With r2SCANh, we obtain for Br substituting for P in chalcopyrite ZnGeP2 (I-42d) (1 in 16) (remark: doubtful) a calculated widest band gap in the vicinity of the Fermi level of 0.827 eV. Measurements on undoped ZnGeP2 (chalcopyrite, I-42d) find a band gap of 2.2 eV (298 K).
With PET-OMAD-S (machine-learned potential), we obtain for TaPdTe5 (Cmcm) (remark: doubtful: it includes the strain energy of another functional's geometry) a ΔEf of -0.33 eV/atom.
With DFT-PBEsol, we obtain for CSi7 (C2/m) (remark: doubtful: a label or description may not fit the structure that was computed) a ΔEf of 0.81 eV/atom.
With DFT (r2SCAN), we obtain for Ir replacing Ru (Ir_Ru) in Ca2RuNiGe2 (P-4m2) (1 in 4) an average DOS within approximately ±0.4 eV of the Fermi level of 0.596 states/eV per atom.
Calculations on Sn replacing Ge (Sn_Ge) in MnGaGe (P4/nmm) (1 in 8) with hybrid DFT (HSE06) yield a substitution energy of 0.21 eV.
Calculations on I substituting for Se (next to 4 Cu) in Cu4TeSe5 (Pmmn) (1 in 20) with hybrid DFT (HSE06) (remark: doubtful: it includes the strain energy of another functional's geometry) yield a substitution energy of -0.09 eV.
With BEEF-vdW, we obtain for Fe replacing vanadium (Fe_V) (5-fold site) in V4N3 (I4/mmm) (1 in 20) an average DOS within approximately ±0.4 eV of the Fermi level of 0.665 states/eV per atom, a spin polarization around the Fermi energy of 0.06 %, a net spin magnetisation per cell of 3.319 μB and a largest single-site spin moment (m_max) of 2.761 μB.
Calculations on the (100) surface of V3P (I-4) (11.6 Å film) with hybrid DFT (HSE06) yield an average DOS within approximately ±0.2 eV of the Fermi level of 0.404 states/eV per atom.
With DFT (r2SCAN), we obtain for a (001)-oriented surface of RuO2 (C2/m) (10.8 Å film) an average DOS within approximately ±0.2 eV of the Fermi level of 0.556 states/eV per atom.
With PET-OMat-S+D3(BJ) (machine-learned potential), we obtain for In replacing Si (In_Si) (site 1 of 2) in orthorhombic SiAs2 (1 in 16) a substitution energy of 0.59 eV.
Calculations on a neutral Sc-site vacancy (V_Sc) in LaSc2Ga2 (I4/mmm) (25-atom cell) with DFT (r2SCAN) yield an average DOS within approximately ±0.4 eV of the Fermi level of 0.933 states/eV per atom.
With DFT (LDA), we obtain for Hf replacing Ti (Hf_Ti) (site 2 of 2) in Ti2MoAl5 (P4/mmm) (1 in 8) an average DOS within approximately ±0.4 eV of the Fermi level of 0.740 states/eV per atom.